{"compound": "SrCaPb", "space_group": "P4/nmm", "method": "r2SCAN meta-GGA", "crystal density [g/cm3]": 4.65, "decomposition energy (negative if stable) [meV/atom]": 75, "E_coh per atom [eV per atom]": 2.92}
{"compound": "Sc3ZrAs3S", "space_group": "P4/mmm", "method": "r2SCAN meta-GGA", "magnetic moment per atom [μB/atom]": 0.00}